Computed values

formula, system, functional, remark, result
F on O's site in amorphous In-Ga-Zn oxide (In:Ga:Zn = 1:3:2), "at an O site originally bonded to Ga at 1.85 Å, Ga at 1.87 Å, Ga at 1.89 Å, Fermi level at the conduction band minimum, against ½F2 and ½O2", hybrid DFT (HSE06), "a learned potential made the glass; not checked against measurements; one site in one model; the ion has left its site, so it's more like an interstitial near a neutral vacancy", "defect formation energy, q = -1 1.10 eV"
amorphous SiO2 with 4.1 OH per nm², "reaction Mo(CO)6 → Mo(CO)5* + CO at a full inhibitor layer of pivalic acid (bound by tBuCOOH + OH* → C5H9O2* + H2O; 2.8 per nm²), 1.45 nm² cell", optB88-vdW//r²SCAN+rVV10, not checked against measurements; one patch of a glass that a learned potential made; the slab has a lower form, "transition-state level, with the zero of energy at the separated reactants 1.23 eV; activation energy from the adsorbed state 1.97 eV; ΔE_TS, inhibited minus uninhibited surface, each at its best site 1.09 eV; reaction energy with the products still adsorbed, referenced to the separated reactants 0.90 eV; reaction energy from the separated reactants to the separated products 1.20 eV"
"Si₂H₆ adsorbed on H-terminated 4H-SiC(0001), with one H on each top Si atom", 1.02 intact molecules per nm², RPBE-D3//r²SCAN+rVV10, not checked against measurements, "energy of adsorption, negative when adsorption is favorable -0.24 eV"
gaseous tris(tert-butyl)gallium (Ga(tBu)3), "Ga atom (bonded to 3 C), isolated-molecule calculation", r²SCAN on r²SCAN+rVV10 geometries, -, "ground-state Bader charge of Ga 1.16 e; Bader charge on Ga in the core-hole state, including the charge of the hole 1.36 e"